First-principles data

PBE0-D3(BJ)//ωB97X-D3(BJ) predicts that gaseous B(AsH3)⁻ (triplet, in loosely held pieces, anion of: (arsine)boron) (remark: the singlet is spin-contaminated, so the true gap is probably about twice this) has a S–T gap E$_{singlet}$ − E$_{triplet}$ (without ZPVE) of 0.23 eV.
RPBE//rev-vdW-DF2 gives MoHCp(CO) adsorbed on Mo(110) (remark: the same calculation in rev-vdW-DF2 missed its lab check) a formation energy ΔE$_f$ with respect to solid molybdenum and gaseous CH$_4$, H$_2$O and H$_2$ of 6.05 eV.
r²SCAN+rVV10 predicts that the reaction N-H* + Ru(cymene)(chd) → N-Ru(cymene)(chd·H)* (Ru(cymene)(chd) = (1,3-cyclohexadiene)(p-cymene)ruthenium) at a full inhibitor layer of acetic acid (bound by AcOH + NH2* → C2H3O2* + NH3; 4.3 per nm²), less one molecule per cell, on amorphous Si3N4 with 4.3 NH2 and 4.3 NH per nm² (1.16 nm² cell) (remark: not checked against measurements; a spectator ligand has slipped on or left its metal; an unconfirmed saddle; its edge-sharing tetrahedra may be unusually reactive; one patch of a glass that a learned potential made; the slab has a lower form) has a ΔE‡ relative to the separated reactants of 1.25 eV, a transition-state energy relative to the adsorbed state of 2.32 eV and a transition-state energy difference between the inhibited and uninhibited surfaces (inhibited − uninhibited, each at its best site) of 0.62 eV.
rev-vdW-DF2 gives solid Y(C12H19N2)(C5H5)2 (C12H19N2 has SMILES CC(C)N=C([N-]C(C)C)C1=CC=CC1) (molecular crystal in the P21/c structure, primitive cell of 4 formula units) a d$_{avg}$(Y–N) of 2.332 Å, a d$_{avg}$(Y–C) of 2.655 Å, a smallest intermolecular C–H separation of 2.67 Å, a shortest intermolecular H···H distance of 2.22 Å and a shortest intermolecular C···C distance of 3.57 Å.
B2GP-PLYP-D3(BJ)//ωB97X-D3(BJ) predicts that the gas-phase dissociation ZrCp(OH)3 → ZrCp(OH)2 + OH (remark: not checked against measurements) has a bond dissociation energy (BDE) at 0 K of 5.06 eV.
r²SCAN gives the vacancy-oxygen pair (V$_\text{Ge}$–O$_\text{i}$) in α-Ge (lowest-energy configuration for each charge state) an ε(-1/0) − E$_v$ of 0.16 eV, a ∂(ε(0/-1) − E$_{VBM}$)/∂P of 12 meV/GPa and a ∂(E$_{CBM}$ − ε(0/-1))/∂P of 34 meV/GPa.
r²SCAN gives an O atom (bonded to 1 In and 2 Ga; 3.73 Å from the defect) at interstitial H (charge -1; as H on metal; nearest metals Zn at 1.6 Å, Zn at 1.7 Å, Zn at 2.9 Å, Zn at 3.1 Å and In at 3.3 Å) in amorphous InGaZnO$_4$ with a low mass density of 5.53 g cm⁻³ (remark: such values missed their lab check; a learned potential made the glass; usually not the lowest form at this charge) a ¹⁷O C_Q of 5.27 MHz and a η$_Q$ of 0.17.
HSE06 on r²SCAN+rVV10 geometries gives N-for-O substitution at the (110)-plane 180° ferroelectric domain wall in o-phase (Pca2_1) HfO$_2$ (with the tetragonal pattern reversed and the polar layers in register, charge -1, defect at (0.25, 0.75, 0.25) of the non-polar parent's cell, 3-fold O site, one defect per 73 Å² of wall) (remark: not checked against measurements; uncorrected for its images' field, which can attract the wall) a defect–domain-wall binding energy (positive = attractive) of -0.004 eV and a magnitude of ΔE between the domains on either side of the wall of 0.003 eV.